We ran LDA on trigonal V₃S₂Te₄ in P3m1 (spins ferromagnetic) and found that its density of states within about 0.4 eV of the Fermi energy is 0.876 states/eV per atom, its spin polarization around the Fermi energy is -6.93 % and its largest local spin magnetic moment μ_spin is 0.552 μ_B.

We ran HSE06 on trigonal TiTeSe in P3̄m1 and found that its density of states within about 0.4 eV of the Fermi energy is 0.270 states/eV per atom.

When orthorhombic Hf₂ZrGeSe₈ in Cmmm is calculated with rSCAN, the density of states within about 0.4 eV of the Fermi energy is 0.380 states/eV per atom.

When orthorhombic Ti₂CrCoPt₂Al₂ in F222 is calculated with PBEsol, the density of states within about 0.4 eV of the Fermi energy is 0.613 states/eV per atom, the spin polarization around the Fermi energy is 0.59 %, the largest local spin magnetic moment μ_spin is 0.694 μ_B and the energy relative to the P4̄m2 ordering is 46.77 meV/atom.